[hybrid DFT (HSE06)] hexagonal Hf2Cr3Si [#194]: density of states within about 0.4 eV of the Fermi level = 0.648 states/eV per atom
[r2SCAN+rVV10] Mo3VTe8 [Imm2]: density of states within about 0.4 eV of the Fermi level = 0.364 states/eV per atom
[optB86b-vdW] CaCu2O3 [Pmmn], -1% biaxial strain in the (001) plane: density of states within about 0.4 eV of the Fermi level = 0.283 states/eV per atom
[r2SCAN+rVV10] tetragonal BaTa4C6 [#123], -1% uniaxial deformation along [110]: density of states within about 0.4 eV of the Fermi level = 0.488 states/eV per atom
[TM] Sr2Mg2SiGe [P4mm]: density of states within about 0.4 eV of the Fermi level = 0.161 states/eV per atom
[DFT (PBEsol)] tetragonal LaFe4Al8 [#139], biaxial ε∥ = -2.25%, (001) plane: density of states within about 0.4 eV of the Fermi level = 0.632 states/eV per atom, spin polarisation near the Fermi level = -28.62 %, largest spin moment on one atom = 1.380 μB, magnetocrystalline anisotropy (positive for an easy axis) = -0.091 meV/atom, magnetocrystalline anisotropy per volume (positive for an easy axis) = -1.031 MJ/m³, orbital moment of the most magnetic element = 0.046 μB
[DFT (r2SCAN)] hexagonal Tl4SiC4 [#186]: density of states within about 0.4 eV of the Fermi level = 0.182 states/eV per atom, shear modulus (Hill average) = 26.68 GPa, Young's modulus (Hill average) = 72.05 GPa, elastic constant C11 = 144.1 GPa, elastic constant C12 = 94.42 GPa, elastic constant C13 = 40.43 GPa
[TM] Sc3P2Bi [P63/mmc] (remark: doubtful: the average over energy may be far from the value at the Fermi level itself, and can even change the other way): density of states within about 0.4 eV of the Fermi level = 0.382 states/eV per atom
[DFT (LDA)] AgGe2Te3 [C2/c], -2% biaxial strain in the (010) plane: density of states within about 0.4 eV of the Fermi level = 0.431 states/eV per atom
[DFT (LDA)] NbMoSeTe3 [P-6m2], -1.5% uniaxial strain along [1-100]: density of states within about 0.4 eV of the Fermi level = 0.551 states/eV per atom
[r2SCAN+rVV10] NbSn4S8Se2 [P3m1]: density of states within about 0.4 eV of the Fermi level = 0.154 states/eV per atom
[DFT (PBEsol)] orthorhombic ZrCoGe [#62], biaxial ε∥ = -0.5%, (001) plane: density of states within about 0.4 eV of the Fermi level = 0.721 states/eV per atom, energy relative to the unstrained cell = 0.619 meV/atom, mean in-plane stress, positive in tension = -1.335 GPa
[rev-vdW-DF2] orthorhombic PtTe2 [#62]: density of states within about 0.4 eV of the Fermi level = 0.418 states/eV per atom, energy relative to the octahedral (1T) structure = 55.71 meV/atom
[r2SCAN+rVV10] orthorhombic Sc7Ni2Te2 [#44], +3% uniaxial deformation along [100]: density of states within about 0.4 eV of the Fermi level = 0.863 states/eV per atom, energy relative to the unstrained cell = 5.625 meV/atom, uniaxial stress, positive in tension = 2.646 GPa
[DFT (PBEsol)] ScNbMnFe [F-43m]: density of states within about 0.4 eV of the Fermi level = 1.001 states/eV per atom, spin polarisation near the Fermi level = -23.70 %, largest spin moment on one atom = 0.368 μB
[DFT (PBEsol)] rhombohedral Y5Ti3Sb8 [#166]: density of states within about 0.4 eV of the Fermi level = 0.633 states/eV per atom
[AM05] orthorhombic Ir4SiGe [#31]: density of states within about 0.4 eV of the Fermi level = 0.528 states/eV per atom
[optPBE-vdW] LaPd3 [P63/mmc]: density of states within about 0.4 eV of the Fermi level = 0.424 states/eV per atom
[hybrid DFT (HSE06)] YScZr6Cu4 [Amm2]: density of states within about 0.4 eV of the Fermi level = 0.724 states/eV per atom
[DFT (PBEsol)] tetragonal ZrTiPd2Si2 [#82]: density of states within about 0.4 eV of the Fermi level = 0.817 states/eV per atom, energy relative to the P-4m2 order with 100% unlike pairs = 462.0 meV/atom
[DFT (PBEsol)] hexagonal ScTi2B6 [#191]: density of states within about 0.4 eV of the Fermi level = 0.197 states/eV per atom, shear modulus (Hill average) = 252.6 GPa, Young's modulus (Hill average) = 561.9 GPa, elastic constant C11 = 632.3 GPa, elastic constant C12 = 55.63 GPa, elastic constant C13 = 94.35 GPa
[r2SCAN+D3(BJ)-ATM] monoclinic Ti3B2O [#12]: density of states within about 0.4 eV of the Fermi level = 0.254 states/eV per atom
[DFT (r2SCAN)] orthorhombic Co2Ge [#62], ferromagnetic configuration: density of states within about 0.4 eV of the Fermi level = 0.766 states/eV per atom, spin polarisation near the Fermi level = -44.57 %, largest spin moment on one atom = 1.196 μB
[DFT (LDA)] cabriite (Pd2CuSn), under 4 GPa pressure: density of states within about 0.4 eV of the Fermi level = 0.463 states/eV per atom
[DFT (r2SCAN)] orthorhombic Ta11Cr [#65], under 12 GPa pressure: density of states within about 0.4 eV of the Fermi level = 1.134 states/eV per atom
[DFT (PBEsol)] tetragonal Zr2PtSiGe [#87]: density of states within about 0.4 eV of the Fermi level = 0.465 states/eV per atom
[hybrid DFT (HSE06)] monoclinic InB5P3As3 [#8]: density of states within about 0.4 eV of the Fermi level = 0.090 states/eV per atom
[DFT (r2SCAN)] AuCd5 [P21/m]: density of states within about 0.4 eV of the Fermi level = 0.280 states/eV per atom
[DFT (LDA)] tetragonal Ta2Ag9Ni [#123]: density of states within about 0.4 eV of the Fermi level = 1.205 states/eV per atom
[DFT (r2SCAN)] Cr3NbHf2N6 [P3m1], at 7.5 GPa: density of states within about 0.4 eV of the Fermi level = 0.231 states/eV per atom, spin polarisation near the Fermi level = -22.80 %, largest spin moment on one atom = 2.469 μB
[GFN1-xTB (tight binding)] hexagonal TaW3Se8 [#187]: density of states within about 0.4 eV of the Fermi level = 0.328 states/eV per atom
[MVS] CdO [P3221], on the lattice of HgO: density of states within about 0.4 eV of the Fermi level = 0.123 states/eV per atom